DFT results

When the reaction GeH4(g) + Cl* → H* + GeH3Cl(g) (exchange with a surface group; the two bonds swap partners) at a surface Si atom on chlorine-covered silicon (001)-2×1 surface with its in-plane lattice parameter changed by +1.5% (surface supercell of 2.44 nm²) is calculated with r2SCAN+rVV10, the H-Si distance at the transition state (a bond that the reaction forms) is 1.58 Å, the Ge-Cl distance at the transition state (a bond that the reaction forms) is 2.62 Å, the H-Ge distance at the transition state (a bond that the reaction breaks) is 1.84 Å, the Si-Cl distance at the transition state (a bond that the reaction breaks) is 2.49 Å and the lower bound on the transition state's imaginary frequency is 289 cm-1.